- Ga6RuFe (Pmn2_1): DFT (PBEsol) (remark: doubtful: the gap is so narrow that the bands may be inverted) mh* (harmonic average over directions) 0.780 m_0
- Al2GaP2Sb (I-4m2), at 4 GPa: DFT (PBEsol) calculated electronic band gap 0.8 eV
- AlZn2LiLa (Imm2), on the lattice of LaPdZn2Al: HSE06 hybrid DFT calculated electronic band gap 0.0 eV
- AlIn2ScN4 (Cmmm), -1% uniaxial strain along [001]: DFT (PBEsol) V/N 11 Å³/atom